HISS+SOC predicts that orthorhombic ordered Al0.8Ga0.2As in Imm2, #44 (remark: doubtful) has a conduction-band effective mass of 0.31 m_0.